According to EAM (force field), the (10-10) surface plane of AuCu₅ (space group P-62m) (3.9 Å thick film) has a surface energy of 1.6 J/m². According to PET-OMAD-S (machine-learned potential), the (010) surface of RbVO3 (space group Pbcm) (22.6 Å film) has a surface energy of 0.2 J/m². At the GGA-PBEsol level, ScNbSi (space group P4/nmm) (remark: without LO-TO splitting) shows a top optical phonon of 334 cm⁻¹. According to HSE06+D3(BJ), a sheet of Ti2PS2 (space group R-3m) (1 layer) has a work function of 5.6 eV. According to DFT-LDA, Oᵢ⁰ in MgCu₅Ga₂ (space group P4/mmm) (cell size N_atoms = 32) has a density of states within about 0.4 eV of the Fermi level of 0.254 states/eV per atom. At the PET-OMAD-S (machine-learned potential) level, the (1 1 0) surface plane of MgYPdAu (space group F-43m) (11.9 Å thick film) shows a surface energy of 1.0 J/m². According to r2SCAN+SOC, the (1 1 0) surface plane of ordered Ba₀.₅Sr₀.₅ (space group Fd-3m) (10.1 Å thick film) has a work function of 2.5 eV. According to GGA-PBEsol, Ti₆Co₅Cu (space group Immm) has a net moment of 0.2 μB per atom. At the r²SCAN level, ScZrGe₄ (space group Amm2) shows a volume of 18 Å³ per atom. According to DFT-LDA, ZrMnZn₃Cu (space group R3m) has an energy of formation of -0.1 eV per atom. At the TASK level, Sn_Sb in ordered In₀.₅Al₀.₅P₀.₅Sb₀.₅ (space group Cc) (site fraction 1/8) (remark: doubtful: the moment doesn't fit the electron count, so bands are partly filled on this k-mesh) shows a net spin moment of the cell of 0.833 μB and a largest spin moment on one atom of 0.131 μB. According to optB88-vdW, the (1 0 0) surface plane of NbWMo₂ (space group Immm) (7.9 Å thick film) (remark: doubtful: it includes the strain energy of another functional's geometry) has a surface energy of 3.5 J/m². At the r2SCAN+D3(BJ) level, Se_S⁰ (site 3 of 4) in Zr₂TiS₄Se₂ (space group Cm) (cell size N_atoms = 36) shows a mean outward shift of the defect site's first shell of neighbours of 0.033 Å and a largest shift of a host atom of 0.042 Å. According to PET-OMat-S (machine-learned potential), a neutral Zr vacancy (4-fold site) in Zr6PtGe2 (space group P31m) (27-atom cell, from the pure elements) has a defect formation energy of 2.1 eV. At the HSE level, a (100) slab of Ag₃Sn (thickness ≈ 9 Å, indexed as {11-20} in the underlying hexagonal cell, Pd substituted for the outermost Ag) shows a calculated band gap of 0.0 eV. At the HSE12s level, Y₂FePt₃Si₄ (space group C222) shows a density of states within about 0.4 eV of the Fermi level of 0.296 states/eV per atom. At the TM level, Ga_In in Mg₂AgInSe₄ (space group I-42m) (site fraction 1/5) (remark: doubtful: it includes the strain energy of another functional's geometry) shows a substitution energy of -0.2 eV. According to GGA-PBEsol, the (11-20) surface plane of CoCu (space group R-3m) (6.2 Å thick film) has a work function of 4.5 eV. At the r²SCAN level, Ho2SbO2 (space group I4/mmm) shows an energy of formation of -2.8 eV per atom. At the GGA-PBEsol level, Fe_Ti⁰ (site 3 of 3) in Ti₅Fe₄Ga (space group P4/mmm) (cell size N_atoms = 40) shows a density of states within about 0.4 eV of the Fermi level of 0.677 states/eV per atom, a spin polarisation near the Fermi level of 1.12 %, a net spin moment of the cell of 3.45 μB and a largest spin moment on one atom of 2.329 μB. At the vdW-DF3-opt2 level, Bi substituting for Te in Pb4S2SeTe (space group Pmm2) (1 in 4) (remark: doubtful: it includes the strain energy of another functional's geometry) shows a substitution energy of 1.4 eV. At the r²SCAN level, a neutral Si vacancy in Mg2Si (space group P4/nmm) (24-atom cell) (remark: doubtful) shows a density of states within about 0.4 eV of the Fermi level of 0.238 states/eV per atom. According to HISS, tetragonal strontium cobalt tungstate (remark: not the ground state) has a calculated band gap of 3.5 eV. According to r2SCAN+D3(BJ)-ATM, Ru substituting for Ta in Sr2YTaO6 (space group P21/c) (1 in 4) (remark: doubtful: differences from other cells or methods may come from unequal k-meshes, smearings or other settings) has a largest spin moment on one atom of 1.806 μB.